First-principles data

H$_{2}$O* + I* → HI* + OH* on Mo(110) | rev-vdW-DF2 | O-H distance in the transition state (breaking bond) 1.95 Å | H-I distance in the transition state (forming bond) 1.72 Å | magnitude of the transition state's imaginary frequency (rigid slab) 293 cm-1 | net Bader charge on the adsorbate in the transition state -0.63 e | zero-point correction to the forward barrier -0.14 eV
a free-standing (110) film of 8 cation layers cut from monoclinic (P21/c) HfO2, with 3 × (O added as a peroxide) on each face per 38 Å² cell | r2SCAN+rVV10 (remark: not checked against measurements) | spacing between cation layers 1 and 2 (counted from the surface, mean of both faces) 1.364 Å | spacing between cation layers 2 and 3 (counted from the surface, mean of both faces) 2.167 Å | spacing between cation layers 3 and 4 (counted from the surface, mean of both faces) 1.490 Å | spacing between cation layers 4 and 5 (counted from the surface, mean of both faces) 2.115 Å
melt-quenched amorphous InGaZnO$_{4}$ (quench rate 270 K/ps), O atom (bonded to 2 In, 1 Ga and 1 Zn; 3.53 Å from the defect) at an O vacancy holding one H (charge -1; as H on metal; the missing O was bonded to 1 In and 3 Zn; nearest metals In at 1.6 Å, In at 1.8 Å, Zn at 2.0 Å, Zn at 3.6 Å and In at 3.9 Å) | DFT-r2SCAN (remark: not checked against measurements; a learned potential made the glass; metals trap two of the electrons, and in HSE06 such forms are almost never as stable as charge +1; includes a lasting rearrangement of the glass; without the cell's charged background, about 0.2 eV higher per unit of positive charge; with the core hole its sign may differ) | initial-state O 1s binding-energy shift (relative to its element's mean in the defect-free film) 0.42 eV | initial-state O 1s binding-energy shift (relative to the same atom without the defect) -0.13 eV
layered hexagonal (held flat) Ga0.75Sc0.25N with Lu on 16.7% of the cation sites, stress-free, one quasi-random Ga28Sc12Lu8N48 cell | r2SCAN+rVV10 (remark: not checked against measurements) | energy relative to the wurtzite phase 153.9 meV per formula unit